With HSE06-D3(BJ)//r²SCAN+rVV10, we obtain for the reaction Si-H* + Ru(dmbd)(CO)3 → Si-Ru(CO)3(dmbd·H)* (Ru(dmbd)(CO)3 = tricarbonyl(2,3-dimethylbutadiene)ruthenium) on (2×1)-reconstructed Si(100) with each dimer capped by one NH$_2$ and one H (NH$_2$ groups all on the same side of the row) (1.18 nm² supercell) (remark: r2SCAN+rVV10 missed its lab check on barriers; the saddle may be that of another motion) an activation barrier (from the adsorbed state) of 1.51 eV and a transition-state energy (relative to the separated reactants) of 0.83 eV.

Calculations on the reaction O-H* + Cu(dmap)2 → O-Cu(dmap)* + Hdmap (Cu(dmap)2 = bis(1-dimethylamino-2-propoxo)copper) on amorphous SiO$_2$ with a methylated surface, used as a model of SiOCH, having 2.8 Si-CH$_3$ and 1.4 OH per square nanometer (1.45 nm² supercell) with r²SCAN+rVV10 (remark: this method missed its lab check on barriers; one patch of a glass that a learned potential made; the slab may have a lower form) yield an activation barrier (from the adsorbed state) of 0.40 eV and a transition-state energy (relative to the separated reactants) of -0.99 eV.

Calculations on the reaction N-H* + Ru(PhEt)(Et-chd) → N-Ru(PhEt)(Et-chd·H)* (Ru(PhEt)(Et-chd) = (1-ethyl-1,4-cyclohexadiene)(ethylbenzene)ruthenium) on amorphous Si3N4 with 4.3 F and 4.3 NH per nm² (1.16 nm² cell) with r²SCAN+rVV10 (remark: this method missed its lab check on barriers; a lower path may exist; crowded by its periodic images; its edge-sharing tetrahedra may be unusually reactive; one patch of a glass that a learned potential made; the saddle may be that of another motion; the slab has a lower form) yield an activation barrier (from the adsorbed state) of 1.70 eV.

Calculations on the reaction C4H9S* → C4H8 + S* + H* at a full inhibitor layer of butanethiol (bound by BuSH + F* → C4H9S* + HF; 4.2 per nm²) on a-HfO$_2$ with 6.7 F/nm² (1.19 nm² supercell) with r²SCAN+rVV10 (remark: this method missed its lab check on layers' densities and losses; one patch of a glass that a learned potential made; the slab has a lower form) yield an activation barrier of 2.31 eV, a reaction energy (to the adsorbed products) of 1.21 eV, a reaction energy (to the separated products) of 1.72 eV and a desorption energy of the gaseous product of 0.51 eV.